the gas-phase silylation MoHCp(CO)3 + SiH4 → MoH(SiH3)(CO)3 + CpH was studied in ωB97X-D3(BJ), where its Mo–C bond distance (reacting bond, first reactant) equals 2.31 Å, its first-reactant Mayer bond order for the Mo–C bond that undergoes reaction equals 1.96, its Hirshfeld stockholder charge of the first reactant's molybdenum atom equals 0.30 e, its R_H–Si (reacting bond in reactant 2) equals 1.48 Å and its second-reactant Mayer bond order for the H–Si bond that undergoes reaction equals 0.96. An O atom (neighbours Ga at 1.87 Å (which has 4 O), Zn at 1.96 Å (4 O), In at 2.12 Å (5 O), Zn at 2.20 Å (5 O); 2.83 Å from the defect) at an O vacancy holding one H (charge +1; as H on metal; the missing O was bonded to 2 In and 1 Ga; nearest metals In at 2.1 Å, In at 2.3 Å, Ga at 2.7 Å, Zn at 3.0 Å and Ga at 3.2 Å) in amorphous indium gallium zinc oxide with an atomic ratio of In:Ga:Zn = 2:1:3 was studied in LAK ΔSCF on r2SCAN geometries (remark: not checked against measurements; a learned potential made the glass; includes a lasting rearrangement of the glass; without the cell's charged background, about 0.2 eV higher per unit of positive charge), where its O 1s XPS binding energy shift vs. the mean over O atoms in the defect-free film equals 0.15 eV. Ni on Ge's site in diamond-cubic Ge in Fd-3m (neutral) was studied in r2SCAN + T-matrix and Boltzmann transport (remark: this method missed its lab check; rough, as its electronic state depends on the k-points), where its defect concentration for a 10% reduction in lattice thermal conductivity at 300 K equals 8.5e+17 cm⁻³ and its defect concentration for a 50% reduction in lattice thermal conductivity at 300 K equals 3.6e+19 cm⁻³. Within r2SCAN+rVV10, the band of the symmetric C-H stretch of CH3 bonded to Si (one mode per cell) at the reacting site after the step SiHMe3 → SiMe3* + H* on bare Ru(0001) (1.0 nm² cell) (remark: the product may have lower forms) is found to have a mean bond length ⟨r⟩ of the stretching bonds of 1.095 Å and a longitudinal interatomic force constant (Cartesian IFC) of the bond of 29.9 eV/Å².